Simulation summary

formula  case  theory  remark  result
hydroxyl-terminated hexagonal La2O3(0001) with a surface OH density of 10.0 nm⁻²  Cl atom (in AlCl2; bonded to Al; accepting an H bond from O; one of 2 alike) of the adsorbed product of the step O-H* + AlCl3 → O-AlCl2* + HCl, coverage 0.83 × 10¹⁴ cm⁻²  PBEsol ΔSCF on r2SCAN+rVV10 geometries  not checked against measurements; one of several forms of this termination; the surface is metastable, as it has a lower form; the product may have lower forms; a little less sure, as it converged slowly  Cl 2p3/2 XPS chemical shift referenced to the Cl atom bonded to Al in the free AlCl3 molecule -3.43 eV
silicon (111) surface with one CH3 bonded to every outermost atom  Cl atom (in ClF, which has no bond to the surface; bonded to F) of reacted ClF3 (split into ClF (with no bond to the surface), CH3F (with CH3 from the slab, with no bond to the surface) and F (on Si)), coverage 0.87 × 10¹⁴ cm⁻²  PBEsol ΔSCF on r2SCAN+rVV10 geometries  not checked against measurements; other products may be lower; less sure, as electrons probably drifted into a level that the hole pulls down; a charge-transfer final state, so the main line may lie higher  XPS chemical shift of Cl 2p3/2 vs. Cl bonded to 3 F in ClF3(g) -9.08 eV
bare GaN(10-10)  Cl atom (bonded to Al) of intact adsorbed AlCl3, coverage 1.01 per nm²  r2SCAN ΔSCF on r2SCAN+rVV10 geometries  not checked against measurements; at best metastable, as a reacted form is lower  Cl 2p3/2 XPS chemical shift referenced to the Cl atom bonded to Al in the free AlCl3 molecule -2.34 eV; initial-state term of ΔE_B(Cl 2p3/2) relative to Cl attached to Al in AlCl3 gas -0.67 eV; screening contribution to the Cl 2p3/2 binding energy shift with respect to Cl bound to Al in gaseous AlCl3 -1.67 eV
bare InP(110)  Cl atom (in Cl3Ti; bonded to Ti; one of 3 alike) of the adsorbed product of the step TiCl4 → TiCl3* + Cl*, coverage 0.68 per nm²  r2SCAN ΔSCF on r2SCAN+rVV10 geometries  not checked against measurements; the product may have lower forms  Cl 2p3/2 XPS chemical shift referenced to the Cl atom bonded to Ti in the free TiCl4 molecule -1.58 eV; initial-state term of ΔE_B(Cl 2p3/2) relative to Cl attached to Ti in TiCl4 gas 0.28 eV; screening contribution to the Cl 2p3/2 binding energy shift with respect to Cl bound to Ti in gaseous TiCl4 -1.86 eV
β-Si3N4(0001) with 6.0 OH and 6.0 NH per nm²  Cl atom (bonded to B; accepting 2 H bonds from O) of intact adsorbed BCl3, coverage 0.67 per nm²  PBEsol ΔSCF on r2SCAN+rVV10 geometries  not checked against measurements; the surface is metastable, as it has a lower form; a bond of the surface opens  Cl 2p3/2 XPS chemical shift referenced to the Cl atom bonded to B in the free BCl3 molecule -2.53 eV
ZrO2(001) (monoclinic, clean surface)  Cl atom (bonded to 2 Zr of the surface) of reacted SiMe3Cl (split into C3H9Si (on O) and Cl (on Zr)), coverage 0.93 × 10¹⁴ cm⁻²  HSE06 ΔSCF on r2SCAN+rVV10 geometries  not checked against measurements; the surface is metastable, as it has a lower form; other products may be lower  shift in chlorine 2p3/2 binding energy from that of chlorine bonded to silicon in trimethylchlorosilane (TMCS) vapor -1.16 eV
buckled-dimer Si0.5Ge0.5(100)p(2×2) surface without adsorbates  Cl atom (in Cl3Ti; bonded to Ti) of reacted TiCl4 (split into Cl3Ti (on Ge and Si) and Cl (on Si)), coverage 0.82 × 10¹⁴ cm⁻²  HSE06 ΔSCF on r2SCAN+rVV10 geometries  not checked against measurements; one random arrangement of the alloy; other products may be lower; less sure, as electrons probably drifted into a level that the hole pulls down  Cl 2p3/2 XPS chemical shift referenced to the Cl atom bonded to Ti in the free TiCl4 molecule -2.49 eV
Ir(111)-(2×2) with 0.25 ML of O in fcc sites  Cl atom (in Cl4Mo; bonded to Mo, and to Ir of the surface; Cl-Mo 2.81 Å, Cl-surface Ir 2.40 Å) of reacted MoCl5 (split into Cl4Mo (on Ir and O) and Cl (on Ir)), coverage 0.98 × 10¹⁴ cm⁻²  r2SCAN ΔSCF on r2SCAN+rVV10 geometries  not checked against measurements; other products may be lower  Cl 2p3/2 binding energy shift relative to Cl bonded to H in gas-phase HCl (work function of the adsorbate-free surface added) -4.19 eV; Cl 2p3/2 BE shift, initial-state part (adsorbate-free surface WF added, reference: Cl bonded to H in gas-phase HCl) 0.37 eV; electronic relaxation part of the work-function-corrected chlorine 2p3/2 XPS shift vs. Cl attached to H in HCl vapour (Φ of the adsorbate-free surface added) -4.56 eV